Computed values

| compound | case | functional | remark | result |
|---|---|---|---|---|
| AlN (wurtzite), Ca content 16.7% and Si content 16.7% of cation sites | (0001) layer biaxially strained by +3%, one Al32Ca8Si8N48 quasirandom cell, no configurational averaging | LDA | not checked against measurements | static permittivity perpendicular to c (at fixed strain) 10.38; static permittivity along c (at fixed strain) 11.24 |
| wurtzite AlN with Mg on 12.5% of the cation sites and Zr on 12.5% of the cation sites, with the dopants filling adjacent basal planes in turn | stress-free, Al36Mg6Zr6N48 cell | PBEsol | - | static permittivity perpendicular to c (at fixed strain) 9.76; static permittivity along c (at fixed strain) 10.82 |
| Zn-doped wurtzite BeO with Zn on 33.3% of cation sites | fully relaxed Be32Zn16O48 supercell, one special quasi-random structure | PBEsol | not checked against measurements | static permittivity perpendicular to c (at fixed strain) 8.35; static permittivity along c (at fixed strain) 9.21; optical permittivity perpendicular to c 3.59; optical permittivity along c 3.68 |
| wurtzite GaN with La on 33.3% of the cation sites | (0001) film at +2% biaxial strain, one quasi-random Ga32La16N48 cell | PBEsol | not checked against measurements | static permittivity perpendicular to c (at fixed strain) 18.57; static permittivity along c (at fixed strain) 23.23 |